Calculated properties

isolated system of one neutral boron atom and one neutral strontium atom, pair energy minus the sum of the isolated-atom energies, lowest state found by scalar-relativistic LDA (remark: not checked against measurements) => interaction potential at an internuclear distance of 0.4 Å 822.6 eV, interaction potential at an internuclear distance of 0.45 Å 597.3 eV, interaction potential at an internuclear distance of 0.5 Å 444.1 eV, interaction potential at an internuclear distance of 0.6 Å 262.4 eV, interaction potential at an internuclear distance of 0.7 Å 164.6 eV, interaction potential at an internuclear distance of 0.8 Å 104.6 eV
β-Si₃N₄, cadmium-for-silicon substitution, spin-polarized, total moment 1 μB at charge state -1 and 0 μB at charge state -2 by DFT-HSE06 => ε(-/2-) − Ev 1.44 eV, Ec − ε(-/2-) 4.32 eV
gas-phase reaction Rh(CO)3(NO) → Rh(CO)2(NO) + CO by CCSD(T)//PBE0-D3(BJ) (remark: not checked against measurements; a large T1 diagnostic) => bond-breaking enthalpy at 298 K 94.9 kJ/mol
wurtzite GaN, gallium vacancy adjacent to a boron-for-gallium substitution, charge -1, spin 1, about C1 symmetry, nucleus: B with 4 N at 1.60 to 1.66 Å, part of the defect, 1.6 Å from the atom with the most spin by DD-PBE0 on HSE06 geometries => isotropic component of the boron-11 hyperfine interaction -10.9 MHz, b(¹¹B) (A∥ = a + 2b) 1.38 MHz, CQ(¹¹B) -0.24 MHz, net spin within the atom's Voronoi cell -0.011 electrons
MgO in Fm-3m, N on O's site, charge -1, no free-carrier scattering, 1e20 defects/cm³ by HSE06 (partly with r²SCAN force constants) + T-matrix and Boltzmann transport (remark: the same calculation in r2SCAN missed its lab check on dopants that give free carriers) => mean phonon-defect scattering rate at 2 THz (mass perturbation only) 0.00056 ns⁻¹, mean phonon-defect scattering rate at 3 THz (mass perturbation only) 0.0027 ns⁻¹, mean phonon-defect scattering rate at 4 THz (mass perturbation only) 0.0079 ns⁻¹, mean phonon-defect scattering rate at 6 THz (mass perturbation only) 0.033 ns⁻¹, mean phonon-defect scattering rate at 8 THz (mass perturbation only) 0.050 ns⁻¹, mean phonon-defect scattering rate at 12 THz (mass perturbation only) 3.4 ns⁻¹
gaseous trifluoroacetylacetone (enol) (Htfac), C atom (bonded to H and 2 C), gas phase, single molecule by r²SCAN on r²SCAN+rVV10 geometries => C Bader charge (ground state) 0.09 e, atoms-in-molecules (AIM) charge on C with the core vacancy present and its charge counted -1.26 e
wurtzite ZnO, gallium-for-zinc substitution, under the most favourable growth conditions for the dopant, Δμ_Ga = -0.48 eV and Δμ_Zn = 0 eV relative to the elemental phases by r²SCAN with HSE06 band edges + a hydrogenic model with r²SCAN's band mass (remark: not checked against measurements) => formation energy (charge 0, Fermi level at VBM) -0.08 eV
one Ta atom on a free-standing 1H-MoS₂ sheet with a MoS3 vacancy complex cut from the top side, three S neighbours of the missing Mo being absent, relaxed adsorption geometry, approach from above by r²SCAN+rVV10 => Bader effective charge of Ta, positive for electron loss 1.36 e, Hirshfeld moment on Ta 0.07 Bohr magnetons, net spin moment 1 Bohr magnetons, minimum Ta–S distance 2.35 angstrom, minimum Ta–Mo distance 2.99 angstrom
rhombohedral GaInZnO₄ in R3m, #160, beryllium-for-gallium substitution, ordered cell, defect charge -1 by DFT-PBEsol (remark: its small supercell probably lowers the symmetry) => interatomic distance r(Be–O) to the 5th closest O atom 3.10 angstrom, spring constant along the line from beryllium to the 5th closest oxygen atom -0.8 eV/Å²
aqueous conversion of [Ca(C4H4O6)(H2O)5] (dodecahedral, singlet, ligand bound by 2 alcohol OH and 1 carboxyl O, protonated at coordinated alcohol O ×2) to [Ca(C4H4O6)(H2O)6] (capped square antiprismatic, singlet, ligand bound by 2 alcohol OH and 1 carboxyl O, protonated at coordinated alcohol O ×2), balanced by liquid water; ligand, in any protonation state: L-tartrate by r²SCAN-D4/SMD//B3LYP-D4 with no outer waters (remark: not checked against measurements) => ΔG° at 25 °C 13.0 kJ/mol
gas-phase reaction AlH2(dmap) → AlH(CH3N(CH2)CH2CH(CH3)O) + H2, dmap: 1-dimethylamino-2-propoxide by optB88-vdW//PBE0-D3(BJ) (remark: the same calculation in ωB97M-V missed its lab check on main-group barriers) => single-step activation enthalpy at 298 K 205.9 kJ/mol
hydroxylated (101) surface of α-cristobalite SiO₂, 4.9 OH nm⁻², all single silanols, reaction O-Hf(MeCp)2(OMe)* + H2O + H2O → O-Hf(MeCp)2(OH)* + MeOH + H2O (co-reactant's ligand exchange; following O-H* + Hf(MeCp)2Me(OMe) → O-Hf(MeCp)2(OMe)* + CH4; the grafted Hf is bonded to one O of the surface), surface supercell of 1.63 nm² by r²SCAN+rVV10 => distance between H and O at the transition state, the shorter of two bonds the reaction forms 1.12 angstrom, distance between H and O at the transition state, the longer of two bonds the reaction forms 1.45 angstrom, TS distance between the Hf and O atoms that become bonded 2.19 angstrom, R(O-H) in the transition-state geometry, shorter of the two bonds broken 1.04 angstrom, R(O-H) in the transition-state geometry, longer of the two bonds broken 1.31 angstrom, TS bond length of the Hf–O bond that is cleaved 2.28 angstrom
near-interfacial oxygen vacancy in the Al₂O₃/GaN(0001) system, depth 1.7 Å in a-Al₂O₃ from interface 2 with the N face (0001̄) of GaN, site with 3 Al neighbours by DFT-HSE06 (remark: one site in one model; a metastable level; the defect moves or rebonds away from this site; this method missed its lab check) => trap energy ET − EV for the +1/0 transition, with respect to the GaN valence band 1.93 eV, trap depth below the GaN conduction band edge, +1/0 transition 1.28 eV, Fermi level above the amorphous Al₂O₃ VBM at which charge states +1 and 0 have equal formation energy 3.20 eV, EC − Et (+1/0, a-Al₂O₃) 2.24 eV
clean (111) facet of Cu, H2 adsorbed on a full inhibitor layer of methanesulfonic acid (bound by MeSO3H → CH3SO3* + ½ H2; 5.4 per nm²), A = 1.48 nm², P = 10 Pa by transition-state theory on r²SCAN+rVV10 (remark: this method missed its lab check on layers' densities and losses) => log10(equilibrium coverage) of the molecularly adsorbed species at 250 °C, as a fraction of sites and with reactions neglected -11.0
Ru(0001), with a quarter layer of O in hcp hollows (2×2), surface O atom (bonded to 3 Ru, and to Mo of the adsorbate; level with the adsorbate-free surface's top heavy atom) beside intact adsorbed MoOCl4, coverage 0.99 per nm² by r²SCAN on r²SCAN+rVV10 geometries (remark: at best metastable, as a reacted form is lower) => O Bader charge (ground state) -0.97 e, atoms-in-molecules (AIM) charge on O with the core vacancy present and its charge counted -0.70 e
interfacial O in the Rh(111)/Ta-TaN(0001) coincidence interface (Ta-terminated TaN, WC structure type), lowest-energy site, one solute atom per 1.00 nm², 16:13 surface unit cell match, twist angle 13.9°, TaN strain 1.5% and 1.5% by DFT-r2SCAN (remark: an idealized interface, with no sites tried inside the TaN) => distance between the oxygen solute and its closest tantalum neighbor 1.99 angstrom, distance between the oxygen solute and its closest rhodium neighbor 2.56 angstrom, distance between the oxygen solute and its closest nitrogen neighbor 2.64 angstrom, net Bader charge of the O solute -1.24 e, magnetic moment of the O solute (Hirshfeld) 0.00 Bohr magnetons, Voronoi volume VV of solute O 10.9 Å³